First-principles data

compound; system; method; remark; base-10 logarithm of the limiting high-pressure rate constant k∞ in cm³ molecule⁻¹ s⁻¹ at 100 °C; base-10 logarithm of the limiting high-pressure rate constant k∞ in cm³ molecule⁻¹ s⁻¹ at 200 °C; base-10 logarithm of the limiting high-pressure rate constant k∞ in cm³ molecule⁻¹ s⁻¹ at 300 °C; base-10 logarithm of the limiting high-pressure rate constant k∞ in cm³ molecule⁻¹ s⁻¹ at 400 °C
the gas-phase ligand exchange NiCp2 + AlH3 → NiHCp + AlH2Cp; -; transition-state theory with Eckart tunneling on PW6B95-D3(BJ)//ωB97X-D3(BJ); "not checked against measurements; in ωB97M-V at 300 °C it's limited by the products' separation, so only an upper bound; overstated, as the saddle lies below the reactants"; -17.9; -15.5; -13.9; -13.0
gas-phase reaction Al(CH3CH(CH3)O)(CH3)2 + cyclo[OSiH2OSiH2OSiH2] → Al(OSiH2OSiH2OSiH2OCH(CH3)2)(CH3)2; "second reactant: a molecular model of a siloxane ring of three Si; surface modeled: silica"; transition-state theory with Eckart tunneling on ωB97M-V//ωB97X-D3(BJ); "not checked against measurements; overstated, as the saddle lies below the reactants"; -9.6; -9.5; -9.8; -10.5
ligand redistribution Ga(CH3)3(g) + SiH2I2(g) → Ga(CH3)2I(g) + SiH2ICH3(g); -; transition-state theory with Eckart tunneling on CCSD(T)//ωB97X-D3(BJ); "not checked against measurements; its basis overbinds saddles with such heavy atoms, so the barrier is probably too low"; -28.2; -25.4; -23.5; -22.2
protolytic elimination of HF from MoO2F2 + HI to form MoO2FI in the gas phase; -; transition-state theory with Eckart tunneling on PW6B95-D3(BJ)//ωB97X-D3(BJ); the same calculation in ωB97M-V missed its lab check on rates; -20.2; -18.8; -17.8; -17.0